DFT results

According to HSE06, Ca on Ga's site next to interstitial F in wurtzite GaN (P63mc) (remark: Ca_Ga–F_i(+1) can rearrange into a lower defect; Ca_Ga–F_i can rearrange into a lower defect; shallow levels aren't counted) has a maximum stable charge of 1 e.